First-principles data

| Compound | Space group | Functional | V/N [A^3/atom] |
|---|---|---|---|
| MnIr4CuGa2 | P4/mmm | PET-OMat-S (machine-learned potential) | 14 |